L12 AuPd₃ in Pm3̄m, cubic, -1% equibiaxial strain in (110)
functional: EAM (force field)
E_strained − E_unstrained: 2.152 meV per atom
average in-plane stress (tensile positive): -2.260 GPa

Au₂PdPt in P2/m, monoclinic, ε_[001] = +0.5%, uniaxial
functional: EAM (force field)
E_strained − E_unstrained: 0.110 meV per atom
uniaxial stress σ (positive in tension): 0.444 GPa

B20 MnSi in P213, +2.4% uniaxial strain along [110]
functional: MACE-MPA-0 (machine-learned potential)
E_strained − E_unstrained: 5.910 meV per atom
uniaxial stress σ (positive in tension): 6.662 GPa

ordered Hf₀.₅Zr₀.₅O₂ in P4̄m2, tetragonal, ε_[001] = -3%, uniaxial
functional: PW91
E_strained − E_unstrained: 9.782 meV per atom
uniaxial stress σ (positive in tension): -9.499 GPa

CrN₂Ti in P3̄m1, trigonal, +1% equibiaxial strain in (0001)
functional: PET-OMat-S (machine-learned potential)
E_strained − E_unstrained: 2.436 meV per atom
average in-plane stress (tensile positive): 4.216 GPa

B1 indium nitride, -0.75% equibiaxial strain in (001)
functional: GFN1-xTB (tight binding)
E_strained − E_unstrained: 1.342 meV per atom
average in-plane stress (tensile positive): -2.452 GPa

macedonite (lead titanate), (110) biaxial strain, ε_∥ = -1.5%, ε_⊥ = 0
functional: GGA-PBEsol
E_strained − E_unstrained: 5.027 meV per atom
average in-plane stress (tensile positive): -3.977 GPa

alpha-Si3N4 in P31c, +1.5% uniaxial strain along [1-100]
functional: MACE-MPA-0+D3(BJ) (machine-learned potential)
E_strained − E_unstrained: 2.512 meV per atom
uniaxial stress σ (positive in tension): 5.189 GPa

Mg2HgIn2Pb in Pm, -2% biaxial strain in the (010) plane
functional: GGA-PBEsol
remark: doubtful
E_strained − E_unstrained: 4.693 meV per atom

skutterudite cobalt triarsenide, shear strain of +3% between the [001] and [110] directions
functional: MACE-MPA-0 (machine-learned potential)
E_strained − E_unstrained: 3.180 meV per atom
shearing stress: 1.906 GPa

ordered Na₀.₂₅Li₁.₇₅O in P4̄3m, cubic, shear strain of +4.5% between the [110] and [001] directions
functional: GGA-PBE
E_strained − E_unstrained: 0.960 meV per atom
shearing stress: 0.680 GPa

Hf2Ti2CN3 in R3m, +2% biaxial strain in the (0001) plane, other dimensions held
functional: PET-OMat-S (machine-learned potential)
E_strained − E_unstrained: 15.54 meV per atom
average in-plane stress (tensile positive): 10.96 GPa

ordered Al₁.₅Ga₀.₅O₃ in Cm, monoclinic, +3% equibiaxial strain in (010)
functional: PET-OMAD-S (machine-learned potential)
E_strained − E_unstrained: 21.51 meV per atom
average in-plane stress (tensile positive): 11.18 GPa

CuAu-ordered Ga2PAs in P-4m2, +2% biaxial strain in the (100) plane
functional: GGA-PBE
E_strained − E_unstrained: 7.830 meV per atom
average in-plane stress (tensile positive): 2.914 GPa

ordered Sr₀.₅Ca₀.₅Zr₀.₅Ti₀.₅O₃ in P4̄2c, tetragonal, ε_[001] = -1%, uniaxial
functional: PET-OMAD-S (machine-learned potential)
E_strained − E_unstrained: 1.212 meV per atom
uniaxial stress σ (positive in tension): -3.171 GPa

Fe2Co2N in P4/mmm, -3.6% biaxial strain in the (001) plane
functional: GGA-PBE
remark: doubtful
E_strained − E_unstrained: 38.13 meV per atom

Al₂N₇Sc₂Y₃ in R3m, rhombohedral, (0001) biaxial strain, ε_∥ = -1.5%, ε_⊥ = 0
functional: GGA-PBE
E_strained − E_unstrained: 8.114 meV per atom
average in-plane stress (tensile positive): -7.268 GPa

Ge₅Pb in P2₁, monoclinic, +2% equibiaxial strain in (001)
functional: SevenNet-l3i5 (machine-learned potential)
E_strained − E_unstrained: 2.637 meV per atom
average in-plane stress (tensile positive): 0.798 GPa

Zn3Si2GeN6 in P31m, +1.6% uniaxial strain along [11-20], other dimensions held
functional: PET-OMat-S (machine-learned potential)
E_strained − E_unstrained: 2.406 meV per atom
uniaxial stress σ (positive in tension): 4.288 GPa

titanium dioxide-II, under uniaxial strain of +2% in the [010] direction, other dimensions fixed
functional: Buckingham (force field)
E_strained − E_unstrained: 4.290 meV per atom
uniaxial stress σ (positive in tension): 6.729 GPa

ordered InSe₀.₅S₀.₅, 2D slab, uniaxial strain of +1% in the sheet plane, transverse to the shortest primitive vector
functional: MACE-MPA-0 (machine-learned potential)
E_strained − E_unstrained: 0.568 meV per atom
2D uniaxial stress σ (positive in tension): 0.517 N/m

TaW3S8 in Cm, -1% biaxial strain in the (100) plane
functional: DFT-LDA
E_strained − E_unstrained: 3.381 meV per atom
average in-plane stress (tensile positive): -3.183 GPa

hcp La in P63/mmc, +0.8% biaxial strain in the (0001) plane
functional: PET-OMat-S (machine-learned potential)
E_strained − E_unstrained: 0.526 meV per atom
average in-plane stress (tensile positive): 0.272 GPa

ordered Mg₀.₂Zn₀.₈O in I4̄m2, tetragonal, +3% equibiaxial strain in (110)
functional: MACE-MPA-0 (machine-learned potential)
E_strained − E_unstrained: 6.771 meV per atom
average in-plane stress (tensile positive): 2.804 GPa